Calculated properties

formula & symmetry & method & remark & result \\
\hline
Al1 Cu1 Mg2 Se4 & #121 & PET-OMAD-S (machine-learned potential) & - & elastic constant C44 24.17 GPa; Poisson's ratio (Hill average) 0.345; longitudinal speed of sound in a polycrystal 4.513 km/s; transverse speed of sound in a polycrystal 2.197 km/s; elastic Debye temperature 256.1 K \\
In4GaSb5 & R3m & PET-MAD-S 1.6 (machine-learned potential) & - & elastic constant C44 20.11 GPa; Poisson's ratio (Hill average) 0.283; Vickers hardness (empirical estimate) 3.391 GPa; longitudinal speed of sound in a polycrystal 3.643 km/s; transverse speed of sound in a polycrystal 2.005 km/s; elastic Debye temperature 205.7 K \\
Mn3HgS2Se2 & R3m & SevenNet-0 (machine-learned potential) & not the ground state & elastic constant C44 10.96 GPa; Poisson's ratio (Hill average) 0.389; longitudinal speed of sound in a polycrystal 3.796 km/s; transverse speed of sound in a polycrystal 1.619 km/s; elastic Debye temperature 185.2 K \\
Ga3 Li1 Sc2 & #156 & PET-MAD-S 1.6 (machine-learned potential) & - & elastic constant C44 59.02 GPa; Poisson's ratio (Hill average) 0.195; longitudinal speed of sound in a polycrystal 5.364 km/s; transverse speed of sound in a polycrystal 3.302 km/s; elastic Debye temperature 415.5 K \\